HSE06 on r2SCAN geometries gives a Zn atom (neighbours O at 1.92, 1.96 and 1.97 Å; H at 1.72 Å; nearest metal In at 3.05 Å; 1.72 Å from the defect) at interstitial H (charge -1; as H on metal; nearest metals Zn at 1.7 Å, In at 1.8 Å, Zn at 3.0 Å, In at 3.2 Å and In at 3.3 Å) in a-InZnO (In:Zn = 2:1) (remark: such values missed their lab check; a learned potential made the glass; usually not the lowest form at this charge) a quadrupole coupling C_Q of ⁶⁷Zn of -20.6 MHz and a field-gradient asymmetry η of 0.63. rev-vdW-DF2 predicts that BHOC(CH3)(CHC(CH3)(O)) adsorbed on Rh(211) (remark: a bond is so stretched that an adsorbate may be little more than its pieces; some starts fell apart, so it may be short-lived) has a net Bader charge on the adsorbate of -0.39 e, a work function change on adsorption (one adsorbate per 1.07 nm²) of -0.40 eV and a highest harmonic wavenumber of the adsorbate of 3035 cm-1. HSE06 on r2SCAN+rVV10 geometries gives a single HfS₂ sheet placed on a single polar sheet of CuInP₂S₆ (√3×√3 HfS₂ on the Cu-free side of the 1×1 polar layer, rotated 30°, polar layer strained to match and polarized away from the interface) (remark: not checked against measurements) a valence band maximum relative to the vacuum above (at Γ in the supercell's folded zone) of -7.027 eV, a share of the valence band maximum on layer 1 from the bottom of 0.00 %, a share of the valence band maximum on layer 2 from the bottom of 100 %, a conduction band minimum relative to the vacuum above (at M in the supercell's folded zone) of -4.938 eV, a share of the conduction band minimum on layer 1 from the bottom of 1 % and a share of the conduction band minimum on layer 2 from the bottom of 99 %. ωB97M-V//ωB97X-D3(BJ) gives gaseous HfCp(OH)2⁺ (cation of: (cyclopentadienyl)dihydroxohafnium) a ground-state spin multiplicity of 1. ωB97M(2)//PBE0-D3(BJ) predicts that the gas-phase reaction NbF4(NH2) → NbF4 + NH2 (remark: not checked against measurements) has a bond dissociation enthalpy at 298 K of 350.3 kJ/mol. ωB97X-D3(BJ) predicts that gaseous MoO2(C2H5)Cl has a dipole moment of 2.95 D. r2SCAN predicts that diffusion of interstitial manganese in 4H-SiC (path: the lowest for long-range travel within one plane, charge +2) (remark: not checked against measurements) has a migration barrier of 2.37 eV and a migration volume (positive if pressure raises the barrier) of 2.1 Å³. transition-state theory on r2SCAN+rVV10 predicts that the reaction O-H* + RuO4 → O* and (RuO4·H)* on native oxide of molybdenum, modeled as amorphous MoO₃ with 4.1 OH per nm² (1.46 nm² supercell, gas pressure 10 Pa) (remark: this method missed its lab check on sticking probabilities; a lower path may exist; one patch of a glass that a learned potential made; with estimated vibrations) has a log10 of the prefactor of the reaction from the adsorbed state in s⁻¹ (250 °C) of 13.2 and a log10 of the rate constant of the reaction from the adsorbed state in s⁻¹ (250 °C) of 2.0. ωB97M-V//ωB97X-D3(BJ) predicts that gaseous WHCl2⁻ (quintet, anion of: dichlorohydridotungsten) (remark: the triplet is spin-contaminated, so the true gap may differ much) has an electronic energy of the triplet relative to the quintet of 0.44 eV. r2SCAN predicts that interstitial H (charge 0; as H on metal; nearest metals Zn at 1.7 Å, Zn at 1.8 Å, Zn at 2.5 Å, Zn at 3.1 Å and In at 3.3 Å) in amorphous In-Zn oxide (In:Zn = 1:2) (remark: not checked against measurements; a learned potential made the glass; the structure isn't a minimum in HSE06; this form is never the stable one in HSE06) has a standard deviation of the whole ESR pattern from In, Ga and H hyperfine splittings of 10.3 mT, a standard deviation of the whole ESR pattern from In, Ga and H hyperfine splittings (without the nucleus that adds most) of 8.7 mT and a participation ratio of the spin (as a share of a cell of about 160 atoms) of 0.102. HSE06 ΔSCF on r2SCAN+rVV10 geometries predicts that a surface Al atom (bonded to 3 N, and to Cl of the adsorbate; level with the adsorbate-free surface's top heavy atom) beside reacted MoO2Cl2 (split into ClMoO2 (on Al and N) and Cl (on Al)) on clean AlN(101̄0) (adsorption density 1.08 nm⁻²) (remark: its lab check passed, but had no case like this; its calibration, in a metal, may not carry over; other products may be lower) has a core-level Al 2p3/2 binding energy (from the vacuum level of the adsorbate-free surface, calibrated to one measured line) of 78.18 eV. ωB97M-V//r2SCAN+rVV10 predicts that the reaction [CH3O3S]* + MoO2Cl2 → Cl* + [CH3O3S]MoO2Cl at a full inhibitor layer of methanesulfonic acid (bound by MeSO3H + NH2* → CH3SO3* + NH3; 3.4 per nm²) on a-Si₃N₄ with an areal density of 4.3 per nm² for NH₂ and 4.3 per nm² for NH (lateral cell area: 1.16 nm²) (remark: not checked against measurements; its edge-sharing tetrahedra may be unusually reactive; one patch of a glass that a learned potential made; the slab has a lower form) has a reaction energy (from the separated reactants to the adsorbed products) of -0.12 eV and a reaction energy (from the separated reactants to the separated products) of 0.85 eV. rev-vdW-DF2 predicts that the reaction CH₃NH₂* → CH₃* + NH₂* on Si-terminated IrSi(011) (axes b < a < c) (remark: not checked against measurements) has a reaction energy (each species adsorbed separately) of -0.64 eV. RPBE//rev-vdW-DF2 gives the surface reaction SiHF₃* → SiF₃* + H* on the Si-terminated PtSi(011) surface (axes b < a < c) (remark: the reactant is unbound in this method, so this means little) an activation barrier from the adsorbed reactant of 0.44 eV. optB88-vdW//rev-vdW-DF2 gives COOH(a) → CO₂(a) + H(a) on the W(110) facet (remark: not checked against measurements) a reaction energy (each species adsorbed separately) of -0.84 eV. PBEsol (partly with r2SCAN force constants) + T-matrix and Boltzmann transport gives sulfur replacing oxygen in α-Al₂O₃ (1e20 neutral defects per cm³ at 300 K, in the relaxation time approximation) (remark: the same calculation in r2SCAN missed its lab check) a phonon frequency (below which 50% of the heat is carried) of 4.3 THz and a phonon mean free path (below which 50% of the heat is carried) of 59 nm. PBEsol on r2SCAN geometries predicts that Fe on Ir's site in Ir (Fm-3m) has a magnetic moment of Fe of 2.07 μB. rev-vdW-DF2 predicts that the reaction NH2NH* → NH2* + NH* on N-terminated ε-TaN(10-11) has a N-N distance in the transition state (breaking bond) of 1.74 Å, a magnitude of the transition state's imaginary frequency (rigid slab) of 590 cm-1, a net Bader charge on the adsorbate in the transition state of -0.71 e and a zero-point correction to the forward barrier of -0.09 eV. RPBE//r2SCAN+rVV10 gives the etch step (*O)SiF3 + CH3F(g) → *OCH3 + SiF4(g) (CH3F breaking the last Si-O back bond; once the site has reacted with 2 HF) on α-cristobalite SiO2(101) with 4.9 single silanols per nm² (1.63 nm² cell) (remark: r2SCAN+rVV10 missed its lab check on barriers; a higher saddle may lie on the way; the saddle covers only a later part of the step) an activation barrier (from the adsorbed state) of 3.44 eV and a transition-state energy (relative to the separated reactants) of 3.44 eV. LAK on r2SCAN geometries predicts that Ge (Fd-3m) doped with 0.463 at.% substitutional Te (2.0×10²⁰ cm⁻³) (periodically repeated neutral dopants, lattice constants fixed at the undoped r2SCAN values, no SOC, L-point conduction band edge) (remark: not checked against measurements; its carriers are neither clearly free nor bound) has a theoretical change in the band gap on doping (between the host-like band edges) of -0.030 eV. transition-state theory on rev-vdW-DF2//r2SCAN+rVV10 predicts that tetrakis(dimethylamido)hafnium adsorbed on a full inhibitor layer of hexanethiol (bound by HexSH + OH* → C6H13S* + H2O; 4.2 per nm²), less one molecule per cell, on amorphous HfO₂ film surface with an areal OH density of 6.7/nm² (lateral cell area: 1.19 nm²) (remark: not checked against measurements; one patch of a glass that a learned potential made; the reference layer relaxed to a lower form; with estimated vibrations) has a log10 of the rate constant of molecular desorption in s⁻¹ (150 °C) of 12.2. r2SCAN+rVV10 predicts that a surface Ga atom (bonded to 5 O; 4.4 Å below the adsorbate-free surface's top heavy atom) beside intact adsorbed Si2Cl6 on am-InGaZnO₄ with a surface OH concentration of 6.9 per nm² (adsorption density 0.86 nm⁻²) (remark: one small patch, and a learned potential made the glass; the surface is metastable, as it has a lower form; at best metastable, as a reacted form is lower; a bond of the surface opens) has a shortest bond length Ga-O of 1.85 Å and a longest bond length Ga-O of 2.03 Å. one-shot HSE06 on r2SCAN+rVV10 orbitals and geometries predicts that a vacuum-separated Hf₀.₅Zr₀.₅O₂ (001) slab containing 6 cation planes and constructed from the non-centrosymmetric orthorhombic structure (space group Pca2_1) (polar axis c, Hf and Zr in alternate planes, with 1 × (3 O replaced by 2 N) on each face per 26 Å² cell, faces named by its polarization as cut) (remark: not checked against measurements; the film left that phase as it relaxed, and what it became depends on the search; rough, as the bare film leaves this phase) has an energy change from the bare film (per 3 O replaced by 2 N, taking up NH3 and giving off H2O, negative if favorable) of 5.167 eV. r2SCAN+rVV10 + transition-state theory with a kT/h prefactor gives a Si dangling bond (backed by two N and one O) near the interface of Si2N2O on Si(001) (3.4 Å into the amorphous Si2N2O from interface 2, total charge 0, reaction: Si-H + HF → Si-F + H2) (remark: one path at one site in one model; not checked against measurements) a log10 of the zero-point-corrected reverse rate per second (at 125 °C) of -15.4 and a log10 of the zero-point-corrected reverse rate per second (at 400 °C) of -3.6.